{"compound": "reaction Pt(MeCp)(CH3)* → Pt(MeCp)* + CH3* on Pt(111)", "method": "optB88-vdW//rev-vdW-DF2", "remark": "the same calculation in rev-vdW-DF2 missed its lab check", "forward activation barrier from the adsorbed reactant [eV]": 0.65}
{"compound": "surface reaction CH2NCH2* → CH2NCH* + H* on the Ni-terminated δ-Ni2Si(100) surface (axes b < a < c)", "method": "r²SCAN+rVV10//rev-vdW-DF2", "remark": "the same calculation in rev-vdW-DF2 missed its lab check", "forward activation barrier from the adsorbed reactant [eV]": 0.79}